First-principles data

reaction RhCl(CO)2* + O* → RhCl(CO)* + CO2* on the Rh(211) surface / optB88-vdW//rev-vdW-DF2 (remark: this method puts whole depositions too far uphill) / Δ_rE for separately adsorbed species 0.21 eV
amorphous InGaZnO4 with a low mass density of 4.75 g cm⁻³, O atom (bonded to 1 In and 3 Zn; 3.56 Å from the defect) at an O vacancy (charge +2; the missing O was bonded to 1 In, 1 Ga and 1 Zn; nearest metals Zn at 2.3 Å, In at 3.3 Å, Ga at 3.3 Å and In at 3.6 Å) / HSE06 on r2SCAN geometries (remark: such values missed their lab check; a learned potential made the glass) / NQCC C_Q for ¹⁷O -4.13 MHz
In2O3 (Ia-3) with Nb on 3.12% of the In sites (9.5×10²⁰ cm⁻³), periodic array of neutral dopants, site beside 6 O, at the undoped r2SCAN lattice, site symmetry 2, no spin-orbit coupling / HSE06 on r2SCAN geometries (remark: not checked against measurements; another form is close in energy, and other methods may prefer it; its carriers just fill a band of the ordered array, and might be free in a random alloy) / valence band edge shift due to doping (lowest split component) -0.304 eV / SW of the lowest VBM sublevel 9 % / energy of the second-lowest VBM-derived level in the doped crystal relative to the undoped VBM -0.060 eV / spectral weight of the second-lowest sublevel of the split valence band edge 81 %
Pca2_1 HfO2:(Gd,Ce) with 6.25% Gd and 3.12% Ce on the cation sublattice and 1.56% charge-compensating V_O on the O sublattice, fully relaxed, one Hf29Gd2CeO63 special quasirandom structure (SQS), single-domain, x_1 along the long axis and x_3 along P, with P referenced to fluorite / DFT-HSE06 (remark: not checked against measurements) / elastic stiffness C11 348 GPa / elastic stiffness C22 396 GPa / elastic stiffness C33 394 GPa / elastic stiffness C23 129 GPa / elastic stiffness C13 107 GPa / elastic stiffness C12 136 GPa
O vacancy occupied by a single H atom in amorphous In-Ga-Zn-O (In:Ga:Zn = 4:1:1), average over sites, Fermi energy at the conduction band bottom, with respect to ½O2 and ½H2 / DD-PBE0 (remark: a learned potential made the glass; not checked against measurements; some of its traps are shallow in r2SCAN, and may ionise in a larger cell) / E^f (q = -1) 4.58 eV
In-Zn-O in the amorphous phase (In:Zn at. ratio 1:1), Zn atom (bonded to 4 O at 1.93 to 2.02 Å) (the lower in coupling of 2 such), defect-free, melt-quenched sample 1 / DFT-r2SCAN (remark: such values missed their lab check; a learned potential made the glass) / electric quadrupole interaction constant C_Q(⁶⁷Zn) -16.6 MHz / quadrupole asymmetry parameter η 0.72
aqueous [MoO3(O2)]²⁻, roughly trigonal bipyramidal, singlet, ligand bound by 2 O; ligand, in any protonation state: peroxide / B3LYP-D4/C-PCM with no outer waters / zero-point vibrational energy 34.6 kJ mol⁻¹ / co-ordination number of the molybdenum centre 5
one N atom replacing one O atom in amorphous Ga-Zn oxide (Ga:Zn atomic ratio 1:5), O site, d(O–Zn) = 1.90, 1.95, 1.99, 2.06 Å in the pristine structure / DFT-HSE06 (remark: a learned potential made the glass; not checked against measurements, and a related check on crystals missed; one site in one model) / ΔE for filling V_O with ½N2 (q = 0 → -1, E_F = E_CBM, negative if favorable) -0.12 eV / ΔE for filling V_O with ½N2 (q = +2 → -1, E_F = E_CBM, negative if favorable) -0.74 eV
gaseous Ge(NH2)2(NMe2)2 / PBE0-D3(BJ) / shortest Ge-N bond length (center to ligand) 1.826 Å / maximum centre–ligand Ge–N bond distance 1.831 Å / intrinsic atomic orbital (IAO) charge of the central Ge atom 1.34 e / QTAIM charge on the central Ge 2.20 e
pristine Mo(110), C atom (in CH2O; bonded to 2 H and O, and to 2 Mo of the surface) of the adsorbed product of the step OMe* → H2C=O* + H* (earlier: OMe is adsorbed alone), coverage = 0.89/nm2 / r2SCAN on r2SCAN+rVV10 geometries (remark: the product may have lower forms) / ground-state partial charge on C from Bader analysis -0.01 e / Bader charge of C with the core hole (hole charge included) -0.74 e / screening electrons gained by the adsorbate with the core hole (Bader count, which overstates charge transfer) 0.68
CH2NH2* → CH2* + NH2* on the N-terminated ε-TaN(10-11) surface / harmonic transition-state theory on optB88-vdW//rev-vdW-DF2 (remark: the same calculation in rev-vdW-DF2 missed its lab check on barriers) / log10 of the forward rate coefficient in s⁻¹ at 200 °C 4.3 / log10 of the forward rate coefficient in s⁻¹ at 300 °C 5.9 / log10 of the forward rate coefficient in s⁻¹ at 400 °C 7.1 / log10(k_rev/s⁻¹) at 300 °C, per site at unit coverages -7.5
amorphous HfO2 with 6.7 OH per 100 Å² of surface, RuO4 adsorbed, cell footprint 1.19 nm² / rev-vdW-DF2//r2SCAN+rVV10 (remark: not checked against measurements; a structure isn't fully relaxed; one patch of a glass that a learned potential made) / ΔE_ads for the molecularly adsorbed state (negative = stable) -0.65 eV
CH3CH(CH2)CH3 loss from surface-bound Al(CH3CH(CH2)CH3), with both fragments remaining adsorbed, on Al/Ni-terminated NiAl(110) / rev-vdW-DF2 (remark: the saddle has no imaginary mode on a rigid slab) / Al-C separation at the saddle point for the dissociating bond 3.27 Å / total net Bader charge of the adsorbed species in the TS geometry 0.11 e / zero-point vibrational energy correction to the forward reaction barrier -0.07 eV
aqueous [Si(C9H6NO)(OH)3], trigonal bipyramidal, singlet, ligand bound by 1 phenolic O and 1 ring N; ligand, in any protonation state: 8-hydroxyquinolinate / ωB97M-V/SMD//B3LYP-D4 with 12 explicit outer waters / total intrinsic atomic orbital (IAO) charge on the outer waters -0.05 e
gaseous ReI6 / PBE0-D3(BJ) (remark: a species has a lower, rearranged form) / shortest Re-I bond length (center to ligand) 2.580 Å / maximum centre–ligand Re–I bond distance 2.893 Å / intrinsic atomic orbital (IAO) charge of the central Re atom 0.66 e / QTAIM charge on the central Re 1.05 e
bare W(110) surface, reaction WCl5 → WCl4* + Cl* at a full inhibitor layer of acetylacetone (enol) (bound by Hacac → C5H7O2* + ½ H2; 2.7 per nm²), cell footprint 1.48 nm² / r2SCAN+rVV10 / Bader charge of the reacting Cl atom at the transition state -0.60 e